Computed values

When the aqueous cleavage of the Si-Si bond of Si(OSiH3)2(SiH3)-SiH3 (a cluster model of silicon under its native oxide) by F⁻ (3 further explicit waters, etchant at 1 mol/L, associative path) is calculated with PBE0-D3(BJ)/SMD//B3LYP-D4 (remark: this method missed its lab check; in ωB97M-V/SMD it lies below a neighboring minimum, so is no barrier from that side), the Gibbs free energy of the fourth transition state (H transfer) relative to the separated reactants at 25 °C is 62.4 kJ/mol.
We ran LC-ωPBE-D3(BJ)/SMD//B3LYP-D4 on hydrolysis of the Si–N bond in the silicon nitride cluster model SiF3-N(SiH3)2 by water in aqueous solution (4 further explicit waters, in pure water, associative path) (remark: this method missed its lab check) and found that its G_rel of the 4th TS (Si–N bond-breaking step, 25 °C, separated reactants as reference) is 18.1 kJ/mol and its Gibbs energy ΔG of the post-reactive complex relative to the reactants at infinite separation (25 °C) is -18.9 kJ/mol.